formula & space group & case & theory & remark & result & observed \\
\hline
Zr$_{4}$S$_{7}$Se & P3m1 & hafnium substitutional on zirconium (Hf$_{\mathrm{Zr}}$) (site 2 of 4), 1 of 12 replaced & vdW-DF3-opt1 & - & calculated largest E$_{g}$ near the Fermi energy 0.493 eV; calculated electronic gap between occupied and empty levels 0.493 eV & - \\
CuPN$_{2}$ & I-42d & niobium substitutional on copper (Nb$_{\mathrm{Cu}}$), 1 of 10 replaced & r²SCAN & - & net spin magnetic moment per cell 4 μ_B; largest local magnetic moment (spin contribution) 1.697 μ_B & - \\
Sn$_{2}$Si$_{5}$C$_{2}$Ge$_{5}$ & P1 & neutral antisite germanium on the tin sublattice (Ge$_{\mathrm{Sn}}$) (next to 4 Ge), 28 atoms per supercell, pure elements as reference & r²SCAN+rVV10 & - & E$_{f}$ -0.60 eV & - \\
anatase TiO$_{2}$ & I4$_{1}$/amd & (1 1 0) surface, slab thickness = 6.7 Å & WC & - & ionization potential (IP) 6.54 eV & TiO2 (anatase, I41/amd): ionisation energy = 7.3 eV (valence band maximum relative to vacuum) \\
Ta$_{2}$VO$_{6}$ & P4$_{2}$/mnm & platinum substitutional on tantalum (Pt$_{\mathrm{Ta}}$), 1 of 8 replaced & vdW-DF2 & not the ground state; doubtful: the moment doesn't fit the electron count, so bands are partly filled on this k-mesh & net spin magnetic moment per cell 10.33 μ_B; largest local magnetic moment (spin contribution) 2.195 μ_B & - \\
ZrMoWO$_{8}$ & P3m1 & - & PET-OMat-S+D3(BJ) (machine-learned potential) & - & VRH shear modulus G 11.71 GPa; E$_{Hill}$ 31.49 GPa; ν$_{H}$ 0.344 & - \\
Th2Ge & I4/mcm & (101) surface, 6.9 Å film & GGA-PBEsol & - & electronic DOS in a window of about ±0.2 eV centered on the Fermi energy 1.196 states/eV per atom & - \\
Mg$_{5}$La$_{2}$Y & I4/mmm & - & GGA-PBEsol & - & enthalpy of formation -0.07 eV atom⁻¹ & - \\
Pd$_{8}$Te$_{7}$Cl & P-3m1 & distant dopant pair & r²SCAN & doubtful & E$_{int}$ of the pair (< 0 for attraction) 0.172 eV & - \\
MgSc$_{3}$Fe$_{2}$ & P4/mmm & (1 1 0) surface, slab thickness = 8.8 Å & GGA-PBEsol & - & surface energy γ 1.61 J m⁻² & - \\
MgPt$_{4}$PdSb & P4/mmm & neutral platinum vacancy defect (Vac$_{\mathrm{Pt}}$), 28 atoms per supercell, pure elements as reference & AM05 & doubtful: it includes the strain energy of another functional's geometry & E$_{f}$ 1.57 eV & - \\
stannite-type Cu$_{2}$CoSnS$_{4}$ & - & lead substitutional on copper (Pb$_{\mathrm{Cu}}$), 1 of 8 replaced & vdW-DF-cx & doubtful & net spin magnetic moment per cell 0.000 μ_B; largest local magnetic moment (spin contribution) 1.934 μ_B & - \\
La$_{2}$Ir$_{3}$PdAl$_{4}$ & P-4m2 & neutral antisite aluminum on the palladium sublattice (Al$_{\mathrm{Pd}}$), 40 atoms/cell & OFR2 & - & electronic DOS in a window of about ±0.4 eV centered on the Fermi energy 0.652 states/eV per atom & - \\
Pt$_{3}$Cu$_{4}$ & I4/mmm & (1 0 1) surface, slab thickness = 8.2 Å & HSEsol & - & calculated electronic band gap 0.00 eV & - \\
SnSSe & - & neutral S-on-Se antisite in a sheet, 24-atom cell & DFT-LDA & - & ionization potential (IP) 6.52 eV & - \\
KAuTe$_{2}$ & P4/mbm & (1 0 0) surface, slab thickness = 16.1 Å & revTPSS & - & calculated smallest direct gap 1.092 eV & - \\